Simulation summary

Compound & Case & Theory & Remark & Result \\
\hline
β-Si3N4(0001) with 6.0 OH and 6.0 NH per nm² & reaction O-H* + Hf(NMe2)4 → O-Hf(NMe2)3* + HNMe2 (Hf(NMe2)4 = tetrakis(dimethylamido)hafnium) at a full inhibitor layer of bis(dimethylamino)dimethylsilane (bound by SiMe2(NMe2)2 + H* → SiC4H12N* + C2H7N; 2.0 per nm²), 1.50 nm² cell, gas at 10 Pa & transition-state theory on HSE06-D3(BJ)//r2SCAN+rVV10 & not checked against measurements; a higher saddle may lie on the way; from a constrained structure, not a true saddle; the separated products may be too high; the slab has a lower form; with estimated vibrations & log10 of the net rate per site in s⁻¹, ignoring competing reactions (150 °C) -24.2; log10 of the net rate per site in s⁻¹, ignoring competing reactions (250 °C) -20.2; log10 of the net rate per site in s⁻¹, ignoring competing reactions (350 °C) -17.4 \\
methylated a-SiO$_2$ representing SiOCH, with surface densities of 2.8 nm⁻² for Si-CH$_3$ and 1.4 nm⁻² for OH & reaction O-H* + Ru(dmbd)(CO)3 → O-Ru(CO)3(dmbd·H)* (Ru(dmbd)(CO)3 = tricarbonyl(2,3-dimethylbutadiene)ruthenium) at a full inhibitor layer of (dimethylamino)trimethylsilane (bound by SiMe3(NMe2) + H* → SiC3H9* + C2H7N; 0.7 per nm²), 1.45 nm² supercell, gas pressure 10 Pa & transition-state theory on ωB97M-V//r2SCAN+rVV10 & not checked against measurements; an unconfirmed saddle; one patch of a glass that a learned potential made; the product can fall back, so it assumes a further step that takes 1 s; the slab may have a lower form; with estimated vibrations & log10 of the net rate per site in s⁻¹, ignoring competing reactions (150 °C) -18.4; log10 of the net rate per site in s⁻¹, ignoring competing reactions (250 °C) -17.0; log10 of the net rate per site in s⁻¹, ignoring competing reactions (350 °C) -16.7 \\
clean W(110) surface & reaction Ru(acac)2(CO)2 → C12H13O6Ru* + H* (by C-H scission; Ru(acac)2(CO)2 = bis(acetylacetonato)dicarbonylruthenium), 1.48 nm² supercell, gas pressure 10 Pa & transition-state theory on r2SCAN+rVV10 & this method missed its lab check on sticking probabilities; a lower path may exist; assumes that the H is carried off; crowded by its periodic images; the adsorbed molecule has a nearly broken bond & log10 of the net rate per site in s⁻¹, ignoring competing reactions (150 °C) -5.5; log10 of the net rate per site in s⁻¹, ignoring competing reactions (250 °C) -1.9; log10 of the net rate per site in s⁻¹, ignoring competing reactions (350 °C) 0.6; log10 of the net rate per site in s⁻¹, ignoring competing reactions (450 °C) 2.4 \\
clean Ru(0001) surface & reaction [C4H7O]* + HfI4 → I* + [C4H7O]HfI3* at a full inhibitor layer of butanal (bound by butanal → C4H7O* + ½ H2; 3.8 per nm²), 1.57 nm² supercell, gas pressure 10 Pa & transition-state theory on r2SCAN+rVV10 & not checked against measurements; from a constrained structure, not a true saddle; the product can fall back, so it assumes a further step that takes 1 s; the top may be a constrained point on the way into the layer; with estimated vibrations & log10 of the net rate per site in s⁻¹, ignoring competing reactions (150 °C) 1.5; log10 of the net rate per site in s⁻¹, ignoring competing reactions (250 °C) 0.9; log10 of the net rate per site in s⁻¹, ignoring competing reactions (350 °C) -0.9 \\
amorphous HfO$_2$ surface with an OH density of 6.7 nm⁻² & reaction [C6H6N]* + MoCl5 → Cl* + [C6H6N]MoCl4 at a full inhibitor layer of aniline (bound by aniline + OH* → C6H6N* + H2O; 4.2 per nm²), 1.19 nm² supercell, gas pressure 10 Pa & transition-state theory on HSE06-D3(BJ)//r2SCAN+rVV10 & not checked against measurements; from a constrained structure, not a true saddle; one patch of a glass that a learned potential made; the adsorbed precursor is ionized, so this holds only at about one per cell; the separated products may be too high; with estimated vibrations & log10 of the net rate per site in s⁻¹, ignoring competing reactions (250 °C) 0.0; log10 of the net rate per site in s⁻¹, ignoring competing reactions (400 °C) -0.4; log10 of the net rate per site in s⁻¹, ignoring competing reactions (550 °C) -0.6 \\